Crystal	Space group	Case	Theory	Remark	Result
wolframite-type MnMoO4	P2/c	at 300 K	r²SCAN+U	-	lattice thermal conductivity 4.8 W/(m K); isotopically pure lattice thermal conductivity 4.8 W/(m K); lattice thermal conductivity in 100 nm grains 3.9 W/(m K); lattice thermal diffusivity 1.7 mm²/s; isochoric heat capacity 2.73 MJ/(m³ K); heat capacity weighted anharmonic linewidth percent of frequency 2.4
Mn3V2O8	Cmce, No. 64	-	r²SCAN+U	-	site moments (V) 0.08 μB
ScNbO4	I41/a	-	r2SCAN	-	mean phonon frequency (Sc) 243 cm-1; mean phonon frequency (Nb) 252 cm-1; mean phonon frequency (O) 444 cm-1
ZnSnP2	P-4m2	-	r²SCAN with spin–orbit coupling	The undoped crystal's own electrons and holes change the coefficient by 10 μV/K or more up to 10¹⁸ per cm³ at 900 K, and the second set's often at heavier doping and lower temperature too. Those values hang on the gap, and on giving electrons and holes the same relaxation time. r2SCAN usually makes a gap too narrow. HSE06 gives these bands a gap of 1.27 eV	undoped Seebeck coefficient (600 K) -298 μV/K; undoped Seebeck coefficient (900 K) -186 μV/K